Simulation summary

With transition-state theory with Eckart tunneling on r2SCAN-D4//ωB97X-D3(BJ), we obtain for the gas-phase reaction HfCl4 + SiH3NHSiH3 → Hf(N(SiH3)2)Cl3 + HCl (second reactant: a molecular model of an imide bridge; surface modeled: silicon nitride) (remark: not checked against measurements; another of the model's groups binds in the highest saddle, which may lie too low) a log10 of the bimolecular rate constant in cm³/(molecule·s) at 100 °C (high-pressure limit) of -23.7, a log10 of the bimolecular rate constant in cm³/(molecule·s) at 200 °C (high-pressure limit) of -21.8, a log10 of the bimolecular rate constant in cm³/(molecule·s) at 300 °C (high-pressure limit) of -20.6 and a log10 of the bimolecular rate constant in cm³/(molecule·s) at 400 °C (high-pressure limit) of -19.7.

With transition-state theory with Eckart tunneling on r2SCAN-D4//ωB97X-D3(BJ), we obtain for the gas-phase addition reaction of MoO2F2 with HI giving MoO(OH)F2I (remark: not checked against measurements; may be far slower at low pressure) a log10 of the bimolecular rate constant in cm³/(molecule·s) at 100 °C (high-pressure limit) of -18.5, a log10 of the bimolecular rate constant in cm³/(molecule·s) at 200 °C (high-pressure limit) of -17.4, a log10 of the bimolecular rate constant in cm³/(molecule·s) at 300 °C (high-pressure limit) of -16.7 and a log10 of the bimolecular rate constant in cm³/(molecule·s) at 400 °C (high-pressure limit) of -16.2.

Calculations on the gas-phase protolysis ScCp3 + HCOOH → Sc(HCOO)Cp2 + CpH with transition-state theory with Eckart tunneling on r2SCAN-D4//ωB97X-D3(BJ) (remark: the same calculation in ωB97M-V missed its lab check on rates; overstated, as the saddle lies below the reactants) yield a log10 of the bimolecular rate constant in cm³/(molecule·s) at 100 °C (high-pressure limit) of -9.4, a log10 of the bimolecular rate constant in cm³/(molecule·s) at 200 °C (high-pressure limit) of -9.4, a log10 of the bimolecular rate constant in cm³/(molecule·s) at 300 °C (high-pressure limit) of -9.4 and a log10 of the bimolecular rate constant in cm³/(molecule·s) at 400 °C (high-pressure limit) of -9.4.

Calculations on the silylation channel of the gas-phase SiH3I + SiH4 reaction leading to Si2H6 + HI with transition-state theory with Eckart tunneling on CCSD(T)//ωB97X-D3(BJ) (remark: not checked against measurements; its basis overbinds saddles with such heavy atoms, so the barrier is probably too low) yield a log10 of the bimolecular rate constant in cm³/(molecule·s) at 100 °C (high-pressure limit) of -43.6, a log10 of the bimolecular rate constant in cm³/(molecule·s) at 200 °C (high-pressure limit) of -36.9, a log10 of the bimolecular rate constant in cm³/(molecule·s) at 300 °C (high-pressure limit) of -32.5 and a log10 of the bimolecular rate constant in cm³/(molecule·s) at 400 °C (high-pressure limit) of -29.3.